## CeAgSi2 [#63]
BEEF-vdW results
electronic density of states near the Fermi level (within about 0.2 eV): 1.437 states/eV per atom
spin polarisation near the Fermi level: 60.44 %
largest on-site spin moment: 0.633 μ_B

## Hf3In4 [#127], (110) surface, 14.3 Å thick film
LDA results
electronic density of states near the Fermi level (within about 0.2 eV): 0.822 states/eV per atom

## uranium dodecaboride [#225], (001) surface, 3.7 Å thick film
MS-PBEl results
electronic density of states near the Fermi level (within about 0.2 eV): 0.647 states/eV per atom

## Au4Cu2Zn3 [#12], (010) surface, 5.7 Å thick film
PBEsol results
remark: doubtful
electronic density of states near the Fermi level (within about 0.2 eV): 0.369 states/eV per atom

## zirconium(IV) telluride [#186], nanosheet, 2-layer stack
HSE06+D3(BJ) results
electronic density of states near the Fermi level (within about 0.2 eV): 0.165 states/eV per atom

## ZrPt4Pd [#63], (010) surface, 5.9 Å thick film
r2SCAN results
electronic density of states near the Fermi level (within about 0.2 eV): 0.743 states/eV per atom

## Mg2PtPd3 [#65], (100) surface, 8.0 Å thick film
optB88-vdW results
electronic density of states near the Fermi level (within about 0.2 eV): 0.584 states/eV per atom

## praseodymium oxysulphide [#164], (11-20) surface, 3.9 Å thick film
PBEsol results
electronic density of states near the Fermi level (within about 0.2 eV): 2.596 states/eV per atom
spin polarisation near the Fermi level: 100 %
largest on-site spin moment: 1.804 μ_B

## V2Mo, (110) thin film, about 11 Å thick, with germanium in place of the outermost vanadium
BEEF-vdW results
electronic density of states near the Fermi level (within about 0.2 eV): 0.770 states/eV per atom

## TiNb2Mo3 [#123]
r²SCAN+SOC results
electronic density of states near the Fermi level (within about 0.2 eV): 1.084 states/eV per atom

## Sc3Au2CuZn3 [#189], (10-10) surface, 18.2 Å thick film
LDA results
electronic density of states near the Fermi level (within about 0.2 eV): 0.790 states/eV per atom

## CaMnRhP2 [I-4m2]
HSE06 results
electronic density of states near the Fermi level (within about 0.2 eV): 0.273 states/eV per atom